First-principles data

We ran ωB97M-V/SMD//B3LYP-D4 on the aqueous oxidation of the Ge-H bond of Ge(GeH3)3-H (a cluster model of germanium) by H2O2 with F⁻ (3 further explicit waters, etchant at 1 mol/L, its parts already together, one-step oxidation) (remark: this method missed its lab check; probably too high, as this functional overestimates saddles with a long O-O bond) and found that its electronic energy of the transition state relative to the separated reactants (Ge-O forms, H-O forms, Ge-H breaks, O-O breaks and H transfer) is 117.8 kJ/mol.